LAK on r2SCAN geometries predicts that an O atom (neighbours Ga at 1.79 Å (which has 4 O), Zn at 1.87 Å (5 O), In at 2.12 Å (4 O); 3.97 Å from the defect) at an O vacancy holding one H (charge -1; as H on metal; the missing O was bonded to 1 In and 3 Ga; nearest metals Ga at 1.8 Å, Ga at 2.2 Å, In at 2.2 Å, Ga at 2.4 Å and Ga at 3.0 Å) in amorphous 1:3:2 indium-gallium-zinc oxide (remark: such values missed their lab check; a learned potential made the glass; metals trap two of the electrons, and in HSE06 such forms are almost never as stable as charge +1; includes a lasting rearrangement of the glass) has an oxygen-17 quadrupolar coupling C_Q of 3.89 MHz and an EFG asymmetry parameter η of 0.31.

ωB97M-V/C-PCM//B3LYP-D4 predicts that Si–H bond scission by OH⁻(aq) in the SiGe model cluster Si(GeH3)2(SiH3)–H (microsolvated by 3 extra waters, 1 mol/L etchant, associative route) (remark: this method missed its lab check; the change with temperature is unreliable) has a decadic logarithm of the Eyring–Polanyi rate per bond in s⁻¹ at 80 °C with etchant at 1 mol dm⁻³ of 0.7.

CCSD(T)//ωB97X-D3(BJ) gives the gas-phase dissociative electron attachment e⁻ + PbI3 → PbI2⁻ + I (remark: not checked against measurements) a 0 K thermochemical threshold energy of -1.48 eV.

r2SCAN+rVV10 on rescaled rev-vdW-DF2 geometries gives Cu_Ta in Al3Ta(110) (Al-terminated, site depth 4.0 Å) (remark: the same calculation in rev-vdW-DF2 missed its lab check on pure metals) a formation energy of substitutional Cu on the Ta site (referenced to the elemental solids) of 1.88 eV.